Calculated properties

compound & space group & theory & mean atomic volume [Å³ per atom] \\
\hline
AgBr$_{6}$U & C2, monoclinic & r2SCAN+rVV10 & 31.4 \\
Au$_{5}$Cr$_{3}$ & Cmmm, orthorhombic & r2SCAN+rVV10 & 16.4 \\